{"compound": "Zr3NiIrCuAl3", "space_group": "No. 174", "method": "r²SCAN", "bulk modulus [GPa]": 149}
{"compound": "GdS2Br2", "space_group": "No. 2", "method": "r²SCAN+rVV10", "electron mass (along a) [m_e]": 3.5, "electron mass (at 4° from c) [m_e]": 17}
{"compound": "Sr2MgGa4Al3", "space_group": "No. 115", "method": "r²SCAN", "volume [Å³/atom]": 21.8}
{"compound": "CaLaFeVO6", "space_group": "No. 1", "method": "r²SCAN+U", "electron mass (at 3° from [1−10]) [m_e]": 1.7, "electron mass (at 3° from [110]) [m_e]": 3.1, "electron mass (normal to the ab plane) [m_e]": 13}